{"formula": "gas-phase reaction InH2(OiPr) → InH2(OH) + propene", "xc": "PBE0-D3(BJ)", "remark": "not checked against measurements", "Δ‡H at 298 K (one step) [kJ mol⁻¹]": 243.3, "ΔS^‡ for one step at 298 K, 1 bar [J/(mol K)]": 6}
{"formula": "amorphous Al2O3 with 7.2 OH per nm²", "case": "reaction O-H* + Hf(OtBu)4 → O-Hf(OtBu)3* + tBuOH (Hf(OtBu)4 = tetrakis(tert-butoxo)hafnium), 2.22 nm² cell", "xc": "optB88-vdW//r²SCAN+rVV10", "remark": "not checked against measurements; one patch of a glass that a learned potential made; other bonds change too; the slab has a lower form", "reaction energy before product desorption, relative to the separated reactants [eV]": -2.40, "ΔE_r for non-interacting reactants going to non-interacting products [eV]": -1.56, "product desorption energy [eV]": 0.84}